ScTaCoRu in P4mm by r2SCAN → ħω_p (intraband, unscreened) 3.79 eV, lowest of the three principal unscreened plasma energies 3.62 eV, lowest plasmon excitation energy 13.92 eV, solar absorptance of an opaque sample 49 %, visible light transmittance of a 10 nm film 20 %, hyperbolic window width 0.00 eV
Mg$_{3}$CuAl$_{3}$Si$_{2}$ in P$\bar{6}$2m by r2SCAN → ħω_p (intraband, unscreened) 4.44 eV, lowest of the three principal unscreened plasma energies 4.35 eV, lowest plasmon excitation energy 15.33 eV, plasmonic figure of merit −ε′/ε″ at 633 nm 0.08, solar absorptance of an opaque sample 38 %, visible light transmittance of a 10 nm film 11 %
Ta$_{4}$NbW$_{4}$ in I4/mmm by r2SCAN → ħω_p (intraband, unscreened) 6.56 eV, lowest of the three principal unscreened plasma energies 6.12 eV, lowest plasmon excitation energy 23.74 eV, plasmonic figure of merit −ε′/ε″ at 633 nm 0.06, solar absorptance of an opaque sample 35 %, visible light transmittance of a 10 nm film 23 %
SrPt2Si2 in P4/nmm by r2SCAN → ħω_p (intraband, unscreened) 4.95 eV, lowest of the three principal unscreened plasma energies 2.62 eV, lowest plasmon excitation energy 16.60 eV, plasmonic figure of merit −ε′/ε″ at 633 nm 0.72, solar absorptance of an opaque sample 35 %, visible light transmittance of a 10 nm film 39 %
Sc2ZrAgO in P4/mmm by r2SCAN → ħω_p (intraband, unscreened) 3.18 eV, lowest of the three principal unscreened plasma energies 2.56 eV, lowest plasmon excitation energy 13.77 eV, solar absorptance of an opaque sample 47 %, visible light transmittance of a 10 nm film 25 %, hyperbolic window width 0.00 eV
Ti2AgN in Pmmn, No. 59 by r2SCAN → ħω_p (intraband, unscreened) 2.46 eV, lowest of the three principal unscreened plasma energies 1.91 eV, lowest plasmon excitation energy 12.97 eV, plasmonic figure of merit −ε′/ε″ at 633 nm 0.14, solar absorptance of an opaque sample 44 %, visible light transmittance of a 10 nm film 26 %
Ba$_{3}$Pd$_{4}$Ga$_{4}$ in I$\bar{4}$3m by r2SCAN → ħω_p (intraband, unscreened) 2.75 eV, lowest plasmon excitation energy 10.11 eV, plasmonic figure of merit −ε′/ε″ at 633 nm 0.42, solar absorptance of an opaque sample 42 %, visible light transmittance of a 10 nm film 40 %, avg. Im ε$_{inter}$ for λ from 800 to 2500 nm 38
La$_{2}$Pd$_{3}$PtGa$_{4}$ in P$\bar{4}$m2 by r2SCAN → ħω_p (intraband, unscreened) 4.35 eV, lowest of the three principal unscreened plasma energies 2.93 eV, lowest plasmon excitation energy 12.57 eV, plasmonic figure of merit −ε′/ε″ at 633 nm 0.49, solar absorptance of an opaque sample 35 %, visible light transmittance of a 10 nm film 35 %
CaLaNiO$_{4}$ in I4mm by r2SCAN+U → ħω_p (intraband, unscreened) 2.10 eV, lowest of the three principal unscreened plasma energies 0.73 eV, lowest plasmon excitation energy 1.73 eV, transparency window width above the plasmon energy 0.00 eV, solar absorptance of an opaque sample 75 %, visible light transmittance of a 10 nm film 82 %
Y$_{4}$Sb$_{2}$PS in P2/m by r2SCAN+rVV10 → ħω_p (intraband, unscreened) 3.62 eV, lowest of the three principal unscreened plasma energies 3.49 eV, lowest plasmon excitation energy 0.92 eV, transparency window width above the plasmon energy 0.00 eV, solar absorptance of an opaque sample 63 %, visible light transmittance of a 10 nm film 45 %
ScHf$_{3}$Sn$_{2}$C$_{2}$ in P3m1 by r2SCAN → ħω_p (intraband, unscreened) 4.51 eV, lowest of the three principal unscreened plasma energies 2.82 eV, lowest plasmon excitation energy 17.01 eV, solar absorptance of an opaque sample 46 %, visible light transmittance of a 10 nm film 27 %, hyperbolic window width 0.00 eV
Y5Ir4Sn in P4/mmm by r2SCAN → ħω_p (intraband, unscreened) 4.02 eV, lowest of the three principal unscreened plasma energies 3.56 eV, lowest plasmon excitation energy 11.48 eV, plasmonic figure of merit −ε′/ε″ at 633 nm 0.53, solar absorptance of an opaque sample 39 %, visible light transmittance of a 10 nm film 37 %